Task: estimate the r2SCAN+rVV10 result for monoclinic ZrO2 (P21/c) (coherent with the (011) plane of the polar phase at +3% biaxial strain, in its own most stable orientation).
Answer: mass density 6.043 g cm⁻³ and effective polar phonon frequency ω_eff 331 cm-1

Task: estimate the r2SCAN+rVV10 result for monoclinic (P21/c) Hf0.5Zr0.5O2 with Gd on 12.5% of the cation sites, Ge on 6.25% of the cation sites and compensating vacancies on 3.12% of the O sites (stress-free, one quasi-random Hf13Zr13Gd4Ge2O62 cell).
Answer: mass density 7.747 g cm⁻³

Task: estimate the rev-vdW-DF2 result for the WF6 crystal (molecular solid, space group: Pnma, formula units per primitive cell: 4) (remark: the volume may be wrong, to judge by measurements).
Answer: ρ 4.760 g cm⁻³, min(a, b, c) 5.045 angstrom, middle lattice constant 8.676 angstrom, longest lattice parameter 9.494 angstrom and lowest optical phonon frequency at q = 0 26 cm-1

Task: estimate the PBEsol result for Si randomly substituted for Al in Al (Fm-3m) (2.9 for every 100 atomic sites of the perfect crystal).
Answer: ρ 2.78 g cm⁻³ and volumetric strain with respect to the ideal crystal with an equal number of sites (error bar of at least 0.5 percentage points) -0.5 %

Q: What does r2SCAN+rVV10 give for Pca2₁ ZrO2 with 6.25% Lu on cation sites, compensated by vacancies on 1.56% of O sites (0 GPa, Zr30Lu2O63 quasirandom supercell, single configuration)?
A: The mass density is 6.224 g cm⁻³ and the effective polar phonon frequency ω_eff is 301 cm-1.

Task: estimate the r2SCAN+rVV10 result for wurtzite Al0.75Sc0.25N with Zn on 4.17% of the cation sites and Zr on 4.17% of the cation sites (stress-free, one quasi-random Al32Sc12Zr2Zn2N48 cell).
Answer: mass density 3.603 g cm⁻³, effective polar phonon wavenumber perpendicular to c 606 cm-1 and effective polar optical phonon frequency parallel to the c axis 495 cm-1

Q: What does r2SCAN+rVV10 give for the polar Pca2₁ phase of Hf0.5Zr0.5O2 with 6.25 cat.% Ce ((001) film, +1% biaxial strain, one Hf15Zr15Ce2O64 SQS)?
A: The mass density is 8.057 g cm⁻³ and the effective polar phonon frequency ω_eff is 291 cm-1.

Task: estimate the rev-vdW-DF2 result for solid Ta(NtBu)(NMe2)3 (molecular crystal, R-3, Z = 2 per primitive cell, hypothetical packing taken from the Nb analogue, ordered model of a disordered structure).
Answer: ρ 1.673 g cm⁻³, lattice constant a 11.181 Å, lattice constant c 21.143 Å and lowest optical phonon frequency at q = 0 33 cm-1

Q: What does rev-vdW-DF2 give for solid Hf2(C5H12N3)6Cl2 (C5H12N3 has SMILES CN(C)C(=[N-])N(C)C) (molecular solid, P-1, 1 f.u. per primitive cell)?
A: The ρ is 1.639 g cm⁻³.

Task: estimate the r2SCAN+rVV10 result for monoclinic (P21/c) ZrO2 with Ga on 12.5% of the cation sites and compensating vacancies on 3.12% of the O sites (clamped to the polar phase's (001) plane at 0% biaxial strain, in its own lowest orientation, one quasi-random Zr28Ga4O62 cell).
Answer: mass density 5.790 g cm⁻³ and effective polar phonon frequency ω_eff 338 cm-1

Q: What does r2SCAN+rVV10 give for tetragonal (P42/nmc) Hf0.5Zr0.5O2 with Ca on 6.25% of the cation sites and W on 6.25% of the cation sites (stress-free, one quasi-random Hf14Zr14Ca2W2O64 cell) (remark: the tetragonal cell is distorted, and is tetragonal only on average)?
A: The mass density is 8.055 g cm⁻³ and the effective polar phonon frequency ω_eff is 223 cm-1.

Q: What does PBEsol give for H randomly substituted for N in ZrN (Fm-3m) (N-site fraction 6%, overall site fraction 2.9/100)?
A: The ρ is 7.34 g cm⁻³ and the volumetric strain with respect to the ideal crystal with an equal number of sites (error bar of at least 0.5 percentage points) is 0.1 %.

Task: estimate the r²SCAN result for the amorphous phase of W4N (ISPIN = 1) (remark: not checked against measurements; a learned potential made the glass).
Answer: mass density 17.42 g cm⁻³ and density of states at the Fermi level 0.53 states/(eV atom)

Q: What does PBEsol give for randomly placed Al atoms on Pt sites in PtAl (P213) (6.2 per 100 lattice sites, or 12% of the Pt sites)?
A: The ρ is 11.4 g cm⁻³ and the volumetric strain with respect to the ideal crystal with an equal number of sites (error bar of at least 0.5 percentage points) is 1.9 %.

Q: What does PBEsol give for Al randomly substituted for Rh in RhAl (Pm-3m) (Rh-site fraction 12%, overall site fraction 6.1/100)?
A: The ρ is 7.46 g cm⁻³ and the volumetric strain with respect to the ideal crystal with an equal number of sites (error bar of at least 0.5 percentage points) is 2.3 %.

Task: estimate the PBEsol result for Al randomly substituted for Ni in Ni2Al3 (P-3m1) (Ni-site fraction 30%, overall site fraction 12.0/100) (remark: many defects may have changed form on relaxing).
Answer: ρ 4.09 g cm⁻³ and volumetric strain with respect to the ideal crystal with an equal number of sites (error bar of at least 0.5 percentage points) 8.3 %

Q: What does rev-vdW-DF2 give for solid W(C16H20)(Me)2 (C16H20 has SMILES CC(C)(c1ccc[cH-]1)C(C)(C)c1ccc[cH-]1) (molecular crystal, space group P21/c, Z = 4 in the primitive cell)?
A: The ρ is 1.905 g cm⁻³ and the unique-axis length is 13.089 angstrom.

Q: What does rev-vdW-DF2 give for solid In(C4H7)3 (C4H7 has SMILES C=C([CH2-])C) (P21/c chain phase, primitive cell of 4 formula units)?
A: The ρ is 1.469 g cm⁻³ and the unique-axis length is 9.756 angstrom.

Task: estimate the r2SCAN+rVV10 result for t-ZrO2 (space group P42/nmc) with uncompensated vacancies on 1.56% of the O sublattice (Zr32O63 supercell, zero stress).
Answer: mass density 6.080 g cm⁻³ and effective polar phonon frequency ω_eff 211 cm-1

Task: estimate the r2SCAN+rVV10 result for tetragonal (P42/nmc) HfO2:Al with Al at a cation-site fraction of 6.25% and compensating V_O at an O-site fraction of 1.56% (epitaxially strained to the (001) plane of the polar phase at -2% biaxial strain, in its own lowest-energy orientation, single Hf30Al2O63 SQS) (remark: the tetragonal cell is distorted, and is tetragonal only on average).
Answer: mass density 10.229 g cm⁻³ and effective polar phonon frequency ω_eff 272 cm-1

Task: estimate the r2SCAN+rVV10 result for tetragonal (P42/nmc) ZrO2:Ba with Ba at a cation-site fraction of 3.12% and compensating V_O at an O-site fraction of 1.56% (epitaxially strained to the (001) plane of the polar phase at +1% biaxial strain, in its own lowest-energy orientation, single Zr31BaO63 SQS) (remark: the tetragonal cell is distorted, and is tetragonal only on average).
Answer: mass density 5.926 g cm⁻³ and effective polar phonon frequency ω_eff 202 cm-1

Q: What does r2SCAN+rVV10 give for (Zn, Si)-codoped w-AlN with Zn on 8.33% and Si on 8.33% of cation sites ((0001) film, -2% biaxial strain, one Al40Zn4Si4N48 SQS)?
A: The mass density is 3.647 g cm⁻³, the effective polar phonon wavenumber perpendicular to c is 690 cm-1 and the effective polar optical phonon frequency parallel to the c axis is 636 cm-1.

Task: estimate the r2SCAN+rVV10 result for tetragonal (P42/nmc) ZrO2:Y with Y at a cation-site fraction of 12.5% and compensating V_O at an O-site fraction of 3.12% (epitaxially strained to the (001) plane of the polar phase at +2% biaxial strain, in its own lowest-energy orientation, single Zr28Y4O62 SQS) (remark: the tetragonal cell is distorted, and is tetragonal only on average).
Answer: mass density 5.687 g cm⁻³ and effective polar phonon frequency ω_eff 251 cm-1

Task: estimate the r2SCAN+rVV10 result for organosilicate glass (SiCOH) with two methyl groups to three Si (remark: the glass is a bond-switching model).
Answer: mass density 1.60 g cm⁻³